First-principles data

compound & system & method & remark & result \\
\hline
H interstitial near the Al₂O₃/Al₀.₂₅Ga₀.₇₅N(0001) interface & in a-Al₂O₃, 4.6 Å from interface 2 with the N face (000-1) of Al₀.₂₅Ga₀.₇₅N, relaxed with 1 O bond(s) at charge +1 and 2 Al bond(s) at charge -1 & TASK & one site in one model; its depth differs with its charge; the same calculation in HSE06 missed its lab check & (+1/-1) charge transition level above the VBM of Al₀.₂₅Ga₀.₇₅N 2.62 eV \\
V_Al near the interfaces of SiO₂ on polar-terminated Al₀.₂₅Ga₀.₇₅N & site 5.8 Å inside Al₀.₂₅Ga₀.₇₅N from interface 1, where the metal face (0001) of Al₀.₂₅Ga₀.₇₅N meets SiO₂, with 4 N nearest neighbours & HSE06 & one site in one model; a metastable level; a broken-symmetry spin state; this method missed its lab check & (+1/0) charge transition level above the VBM of Al₀.₂₅Ga₀.₇₅N 0.90 eV; (+1/0) charge transition level below the CBM of Al₀.₂₅Ga₀.₇₅N 2.82 eV; trap energy E_T − E_V for the +1/0 transition, with respect to the a-SiO₂ valence band 1.80 eV; depth of the (+1/0) defect level below the conduction band edge of amorphous SiO₂ 5.67 eV \\